First-principles data

We ran HSE06 (partly with r²SCAN force constants) + T-matrix and Boltzmann transport on S on the As site (S_As) in B3 AlAs (1E20 defects/cc, defect charge +1, free-carrier scattering off) (remark: the same calculation in r2SCAN missed its lab check on dopants that give free carriers) and found that its lattice thermal conductivity at 300 K with defect scattering from the mass difference only is 66.9 W/m·K. We ran PBEsol (partly with r²SCAN force constants) + T-matrix and Boltzmann transport on B on the O site (B_O) in rocksalt MgO (q = +3, B displaced from the lattice site on relaxation, similar to a vacancy–interstitial complex, without phonon–carrier scattering) (remark: the same calculation in r2SCAN missed its lab check on dopants that give free carriers; the defect's scattering is probably a little low) and found that its κL at 300 K with 1 × 10¹⁷ defects/cm³ is 54.2 W/m·K, its κph (T = 300 K, n_def = 1 × 10¹⁸ cm⁻³) is 53.8 W/m·K, its kL (300 K, defect conc. 1e19 cm⁻³) is 50.5 W/m·K, its κL at 300 K with 1 × 10²⁰ defects/cm³ is 34.3 W/m·K and its κ_lat(300 K) at a defect concentration of 1×10²¹ cm⁻³ is 14.2 W/m·K. We ran HSE06 (partly with r²SCAN force constants) + T-matrix and Boltzmann transport on Nb on the Al site (Nb_Al) in corundum (Al2O3) (direction-averaged, q = +2, n_def = 1e20 cm⁻³, carrier-phonon scattering not included) (remark: the same calculation in r2SCAN missed its lab check on dopants that give free carriers; may not be converged in the phonon mesh) and found that its lattice thermal conductivity at 300 K with defect scattering from the mass difference only is 30.4 W/m·K. We ran PBEsol (partly with r²SCAN force constants) + T-matrix and Boltzmann transport on O on the P site (O_P) in zincblende GaP (1E20 defects/cc, defect charge +1, free-carrier scattering off) (remark: the same calculation in r2SCAN missed its lab check on dopants that give free carriers; rough, as an atom is too loosely held to be harmonic) and found that its lattice thermal conductivity at 300 K with defect scattering from the mass difference only is 92.4 W/m·K.